Computed values

## amorphous HfO2 with 6.7 OH per nm², reaction O-H* + Hf(MeCp)2Me(OMe) → O-Hf(MeCp)2(OMe)* + CH4 (Hf(MeCp)2Me(OMe) = methoxo(methyl)bis(methylcyclopentadienyl)hafnium) at a full inhibitor layer of butylphosphonic acid (bound by BuPO3H2 + OH* → PC4H10O3* + H2O; 3.3 per nm²), less one molecule per cell,, 1.19 nm² cell, gas at 10 Pa
transition-state theory on r²SCAN+rVV10 results
remark: not checked against measurements; a product has no bond to the surface, and might desorb; a surface atom is drawn up, over an unknown barrier; an unconfirmed saddle; one patch of a glass that a learned potential made; the separated products may be too high; with estimated vibrations
log10 of the net turnover frequency in s⁻¹ at 150 °C, neglecting competing reactions: -0.1
log10 of the net turnover frequency in s⁻¹ at 250 °C, neglecting competing reactions: -0.7
log10 of the net turnover frequency in s⁻¹ at 350 °C, neglecting competing reactions: -1.2

## amorphous Al2O3 with 7.2 OH per nm², reaction O-H* + Ru(tmm)(CO)3 → O-Ru(CO)3(tmm·H)* (Ru(tmm)(CO)3 = tricarbonyl(trimethylenemethane)ruthenium) at a full inhibitor layer of acetylacetone (enol) (bound by Hacac + OH* → C5H7O2* + H2O; 3.6 per nm²), 1.11 nm² cell, gas at 10 Pa
transition-state theory on HSE06-D3(BJ)//r²SCAN+rVV10 results
remark: not checked against measurements; a higher saddle may lie on the way; a surface atom is drawn up, over an unknown barrier; an unconfirmed saddle; one patch of a glass that a learned potential made; the product can fall back, so it assumes a further step that takes 1 s; the slab has a lower form; with estimated vibrations
log10 of the net turnover frequency in s⁻¹ at 150 °C, neglecting competing reactions: -38.0
log10 of the net turnover frequency in s⁻¹ at 250 °C, neglecting competing reactions: -33.5
log10 of the net turnover frequency in s⁻¹ at 350 °C, neglecting competing reactions: -30.4

## non-crystalline SiO2 with 4.1 surface OH groups per square nanometer, reaction [C4H12NSi]* + Ru(dmbd)(CO)3 → [C4H12NSi]Ru(dmbd)(CO)2* + CO (Ru(dmbd)(CO)3 = tricarbonyl(2,3-dimethylbutadiene)ruthenium) at a full inhibitor layer of bis(dimethylamino)dimethylsilane (bound by SiMe2(NMe2)2 + H* → SiC4H12N* + C2H7N; 2.1 per nm²), less one molecule per cell,, 1.45 nm² cell, gas at 10 Pa
transition-state theory on rev-vdW-DF2//r²SCAN+rVV10 results
remark: not checked against measurements; a higher saddle may lie on the way; an unconfirmed saddle; one patch of a glass that a learned potential made; the reference layer relaxed to a lower form; the slab has a lower form; with estimated vibrations
log10 of the net turnover frequency in s⁻¹ at 150 °C, neglecting competing reactions: -20.4
log10 of the net turnover frequency in s⁻¹ at 250 °C, neglecting competing reactions: -17.2
log10 of the net turnover frequency in s⁻¹ at 350 °C, neglecting competing reactions: -14.9

## Si0.5Ge0.5(100)-(2×1) slab with one Cl adsorbed on each atom of the surface dimers, reaction SiH2Cl2 → SiH2Cl* + Cl* (opening one of the surface's Si-Ge bonds), 1.22 nm² cell, gas at 10 Pa
transition-state theory on optB88-vdW//r²SCAN+rVV10 results
remark: r2SCAN+rVV10 missed its lab check on sticking probabilities; a lower path may exist; one random arrangement of the alloy; the product can fall back, so it assumes a further step that takes 1 s; with estimated vibrations
log10 of the net turnover frequency in s⁻¹ at 150 °C, neglecting competing reactions: -25.6
log10 of the net turnover frequency in s⁻¹ at 250 °C, neglecting competing reactions: -23.2
log10 of the net turnover frequency in s⁻¹ at 350 °C, neglecting competing reactions: -21.6
log10 of the net turnover frequency in s⁻¹ at 450 °C, neglecting competing reactions: -20.4

## amorphous Si2N2O (1.7 NH2/nm², 3.4 OH/nm², 3.4 NH/nm²), reaction O-H* + PCl3 → O-PCl2* + HCl, 1.18 nm² cell, gas at 10 Pa
transition-state theory on r²SCAN+rVV10 results
remark: this method missed its lab check on sticking probabilities; its edge-sharing tetrahedra may be unusually reactive; one patch of a glass that a learned potential made; the adsorbed by-product has given its proton to another atom; the slab has a lower form; with estimated vibrations
log10 of the net turnover frequency in s⁻¹ at 150 °C, neglecting competing reactions: -7.5
log10 of the net turnover frequency in s⁻¹ at 250 °C, neglecting competing reactions: -6.3
log10 of the net turnover frequency in s⁻¹ at 350 °C, neglecting competing reactions: -5.4
log10 of the net turnover frequency in s⁻¹ at 450 °C, neglecting competing reactions: -4.8

## disordered RuO2 layer on Ru(0001), with 3.8 OH per nm² (a model of ruthenium's native oxide), reaction O-[C3H9Si]* + MoCl5 → O-MoCl4* + [C3H9Si]Cl at a full inhibitor layer of (dimethylamino)trimethylsilane (bound by SiMe3(NMe2) + H* → SiC3H9* + C2H7N; 2.5 per nm²), less one molecule per cell,, 1.57 nm² cell, gas at 10 Pa
transition-state theory on rev-vdW-DF2//r²SCAN+rVV10 results
remark: not checked against measurements; a surface atom is drawn up, over an unknown barrier; an unconfirmed saddle; its electronic state is in doubt; one patch of a glass that a learned potential made; other bonds change too; with estimated vibrations
log10 of the net turnover frequency in s⁻¹ at 250 °C, neglecting competing reactions: -10.3
log10 of the net turnover frequency in s⁻¹ at 400 °C, neglecting competing reactions: -8.4
log10 of the net turnover frequency in s⁻¹ at 550 °C, neglecting competing reactions: -7.2

## bare Ru(0001) surface, reaction HfCpCl3 → Hf(C5H5)Cl2* + Cl* (HfCpCl3 = trichloro(cyclopentadienyl)hafnium) at a full inhibitor layer of (dimethylamino)trimethylsilane (bound by SiMe3(NMe2) → SiC5H14N* + ½ H2; 1.9 per nm²), 1.57 nm² cell, gas at 10 Pa
transition-state theory on rev-vdW-DF2//r²SCAN+rVV10 results
remark: not checked against measurements; from a constrained structure, not a true saddle; the inhibitors move aside, over an unknown barrier; the product can fall back, so it assumes a further step that takes 1 s; the top may be a constrained point on the way into the layer; with estimated vibrations
log10 of the net turnover frequency in s⁻¹ at 150 °C, neglecting competing reactions: -4.7
log10 of the net turnover frequency in s⁻¹ at 250 °C, neglecting competing reactions: -6.4
log10 of the net turnover frequency in s⁻¹ at 350 °C, neglecting competing reactions: -7.7

## bare Cu(111) surface, reaction [C4H9S]* + Ta(NMe2)5 → NMe2* + [C4H9S]Ta(NMe2)4 (Ta(NMe2)5 = pentakis(dimethylamido)tantalum) at a full inhibitor layer of butanethiol (bound by BuSH → C4H9S* + ½ H2; 6.1 per nm²), less one molecule per cell,, 1.48 nm² cell, gas at 10 Pa
transition-state theory on rev-vdW-DF2//r²SCAN+rVV10 results
remark: not checked against measurements; a surface atom is drawn up, over an unknown barrier; an inhibitor lifts off the surface, over an unknown barrier; from a constrained structure, not a true saddle; includes a rearrangement of the surface; the final products' energy is unknown; the top may be a constrained point on the way into the layer; with estimated vibrations
log10 of the net turnover frequency in s⁻¹ at 150 °C, neglecting competing reactions: -27.0
log10 of the net turnover frequency in s⁻¹ at 250 °C, neglecting competing reactions: -22.2
log10 of the net turnover frequency in s⁻¹ at 350 °C, neglecting competing reactions: -18.9

## bare W(110) surface, reaction MoO2Cl2 → MoO2Cl* + Cl* at a full inhibitor layer of (dimethylamino)trimethylsilane (bound by SiMe3(NMe2) → SiC5H14N* + ½ H2; 2.0 per nm²), 1.48 nm² cell, gas at 10 Pa
transition-state theory on rev-vdW-DF2//r²SCAN+rVV10 results
remark: not checked against measurements; with estimated vibrations
log10 of the net turnover frequency in s⁻¹ at 250 °C, neglecting competing reactions: 4.2
log10 of the net turnover frequency in s⁻¹ at 400 °C, neglecting competing reactions: 4.2
log10 of the net turnover frequency in s⁻¹ at 550 °C, neglecting competing reactions: 4.1

## bare Mo(110) surface, reaction Mo(cht)(CO)3 → Mo(cht)(CO)3* (between the inhibitors; Mo(cht)(CO)3 = tricarbonyl(cycloheptatriene)molybdenum) at a full inhibitor layer of ethanol (bound by EtOH → C2H5O* + ½ H2; 5.9 per nm²), 1.54 nm² cell, gas at 10 Pa
transition-state theory on optB88-vdW//r²SCAN+rVV10 results
remark: not checked against measurements; from a constrained structure, not a true saddle; the inhibitors move aside, over an unknown barrier; the top may be a constrained point on the way into the layer; with estimated vibrations
log10 of the net turnover frequency in s⁻¹ at 150 °C, neglecting competing reactions: -18.8
log10 of the net turnover frequency in s⁻¹ at 250 °C, neglecting competing reactions: -16.0
log10 of the net turnover frequency in s⁻¹ at 350 °C, neglecting competing reactions: -14.0

## amorphous Si3N4 with surface densities of 4.3 NH2 and 4.3 NH per nm², reaction NMe3 → C3H9N* (in which the surface's N-Si bond parts; NMe3 = trimethylamine), 1.16 nm² cell, gas at 10 Pa
transition-state theory on HSE06-D3(BJ)//r²SCAN+rVV10 results
remark: r2SCAN+rVV10 missed its lab check on sticking probabilities; its edge-sharing tetrahedra may be unusually reactive; one patch of a glass that a learned potential made; other bonds change too; the product can fall back, so it assumes a further step that takes 1 s; the slab has a lower form
log10 of the net turnover frequency in s⁻¹ at 150 °C, neglecting competing reactions: -10.9
log10 of the net turnover frequency in s⁻¹ at 250 °C, neglecting competing reactions: -11.3
log10 of the net turnover frequency in s⁻¹ at 350 °C, neglecting competing reactions: -11.7
log10 of the net turnover frequency in s⁻¹ at 450 °C, neglecting competing reactions: -11.9

## clean TiN(100), reaction Mo(PhEt)2 → Mo(PhEt)* + PhEt* (Mo(PhEt)2 = bis(ethylbenzene)molybdenum) at a full inhibitor layer of butanal (bound by butanal → C4H7O* + ½ H2; 5.6 per nm²), less one molecule per cell,, 1.78 nm² cell, gas at 10 Pa
transition-state theory on r²SCAN+rVV10 results
remark: not checked against measurements; from a constrained structure, not a true saddle; the final products' energy is unknown; with estimated vibrations
log10 of the net turnover frequency in s⁻¹ at 150 °C, neglecting competing reactions: -91.1
log10 of the net turnover frequency in s⁻¹ at 250 °C, neglecting competing reactions: -74.1
log10 of the net turnover frequency in s⁻¹ at 350 °C, neglecting competing reactions: -62.4